Computed values

## amorphous-phase InGaZnO4, O atom (bonded to 2 In and 1 Ga; 3.46 Å from the defect) at an O vacancy (charge +2; the missing O was bonded to 2 In and 1 Ga; nearest metals Ga at 2.1 Å, In at 2.5 Å, In at 2.5 Å, Ga at 2.6 Å and Ga at 3.3 Å)
LAK on r2SCAN geometries results
remark: such values missed their lab check; a learned potential made the glass
C_Q (e²qQ/h) of ¹⁷O: 5.17 MHz